HSE06 gives Cs3Rb2CuSb2 (R-3m) a calculated energy band gap of 1.8 eV.
r²SCAN+rVV10 predicts that orthorhombic YTi6Cl16 (Pnnm) has a volume per atom of 22 A^3/atom.
HSE06 gives orthorhombic AgAs (P2_12_12_1) a calculated energy band gap of 0.7 eV.
r2SCAN gives Gd2CoGe2 (C2/m) a formation energy from the elements of -0.7 eV/atom.